DFT results

compound & case & functional & remark & result \\
\hline
Q³ α-cristobalite SiO$_{2}$(101) surface (4.9 SiOH nm⁻²) & band of the C-C stretch of CH bonded to two C and Ru (the lower in wavenumber of 2 such; one mode per cell) at the reacting site after the step O-H* + RuCp2 → O-Ru(C5H5)* + CpH, 1.6 nm² cell & PBEsol & such values missed their lab check in r2SCAN+rVV10; the product may have lower forms & harmonic vibrational wavenumber ν̃ 1106 cm⁻¹ \\
H-covered Si(001)-2×1, with one C atom just under the site & reaction BH3(g) + H* → BH2* + H2(g) (exchange with a surface group; the two bonds swap partners) at a surface Si atom, 2.36 nm² cell & HSE06-D3(BJ)//r2SCAN+rVV10 & not checked against measurements; a barrierless path may exist; a higher saddle may lie on the way; the saddle covers only a later part of the step; the saddle covers only part of the step; the saddle may be that of another motion & reverse activation barrier measured from the adsorbed final state 0.16 eV \\